According to rMS-RPBEl, a tetragonal CaMnNiP2(100) slab (I-4m2) (slab thickness = 3.8 Å) has a WF of 3.11 eV.
At the r²SCAN level, a sheet of HfZrV2S8 (C2/m) (1 layer) shows a density of states within about 0.2 eV of the Fermi energy of 0.309 states/eV per atom, a spin polarisation of the electronic states near the Fermi level of 94.15 % and a maximum spin magnetic moment on a single atom of 1.201 Bohr magnetons.
According to BEEF-vdW, an Ag-for-Cu substitution (AgCu) (site 3 of 3) in orthorhombic Sr5Cu3 (Fmmm) (sublattice concentration 1/12) has a density of states within about 0.4 eV of the Fermi energy of 0.713 states/eV per atom.
At the r²SCAN level, a tetragonal Fe4Pt5(110) slab (I4/mmm) (slab thickness = 22.7 Å) shows a density of states within about 0.2 eV of the Fermi energy of 0.765 states/eV per atom, a spin polarisation of the electronic states near the Fermi level of -52.60 % and a maximum spin magnetic moment on a single atom of 3.451 Bohr magnetons.
At the TM level, the (11-20) surface of RuIr3 (R-3m) (8.1 Å film) shows a density of states within about 0.2 eV of the Fermi energy of 1.251 states/eV per atom.
At the r2SCAN+D4 level, a neutral Ga vacancy (VGa) (site 2 of 3) in rhombohedral Ga3Al5P7As (R3m) (48 atoms per supercell, pure elements as reference) (remark: doubtful: it includes the strain energy of another functional's geometry) shows an E_form of 5.20 eV.
According to PBEsol, a Ge-for-C substitution (GeC) in orthorhombic Si2CN4 (Aea2) (sublattice concentration 1/4) has a substitution energy of 2.89 eV.
At the r2SCAN-L level, MgYCo2Cu2 (Imm2) shows a density of states within about 0.4 eV of the Fermi energy of 0.663 states/eV per atom, a spin polarisation of the electronic states near the Fermi level of -25.13 % and a maximum spin magnetic moment on a single atom of 1.096 Bohr magnetons.
At the HSE06 level, a Sb-for-Bi substitution (SbBi) in tetragonal In2PBi (I-42d) (sublattice concentration 1/8) (remark: doubtful: the k-points may have missed a band edge, or a crossing of bands) shows a theoretical electronic gap between occupied and empty levels of 0.000 eV.
According to r²SCAN, a Hg-for-Ga substitution (HgGa) (14-fold site) in tetragonal Ir3PtGa4 (P4/mmm) (sublattice concentration 1/16) has a density of states within about 0.4 eV of the Fermi energy of 0.249 states/eV per atom.
According to HSE06, cubic Fe8Co4SiGe3 (P-43m) has a net magnetization of 1.66 μ_B/atom.
According to PET-OMat-S (machine-learned potential), a Sb-for-Ga substitution (SbGa) (site 1 of 2) in monoclinic digallium trisulfide (sublattice concentration 1/24) has a substitution energy of 1.92 eV.
At the HSE06 level, a rhombohedral CdPbO3(10-11) slab (R-3) (slab thickness = 9.3 Å) shows a surface formation energy of 1.08 J m-2.
According to HSE06, a monoclinic CaVAs2O8(100) slab (C2/m) (slab thickness = 4.0 Å) has a theoretical band gap Eg of 0.35 eV.
According to HSE06, a monoclinic barium divanadate(110) slab (C2/m) (slab thickness = 12.3 Å) (remark: doubtful: the cells may differ in a second way, such as a distortion that only some of them made, so their differences needn't come from the stated change) has a surface formation energy of 0.38 J m-2.
At the PET-OMAD-S (machine-learned potential) level, neutral interstitial Ga (Ga_{i}) in triclinic Mg2HfGa5 (P-1) (32 atoms per supercell, pure elements as reference) shows an E_form of 1.10 eV.